hexagonal SiC (4H, P6₃mc) with 3.0×10²¹ Sb atoms/cm³ occupying 6.25% of the C positions, dopants: neutral and periodic, site: hexagonal, neighbors: 4 Si, lattice: undoped r2SCAN, site symmetry: 3m, SOC: off by DFT-r2SCAN (remark: not checked against measurements; another form is close in energy, and other methods may prefer it; the valence band edge is ill-defined) => calculated mean energy of the second-lowest minority-spin Sb p level in the gap (above the valence band edge) 1.33 eV, calculated bottom of the second-lowest minority-spin Sb p level in the gap (above the valence band edge) 1.03 eV, calculated top of the second-lowest minority-spin Sb p level in the gap (above the valence band edge) 1.85 eV, filling of the second-lowest minority-spin Sb p level in the gap 95 %, share on Sb of the second-lowest minority-spin Sb p level in the gap 43 %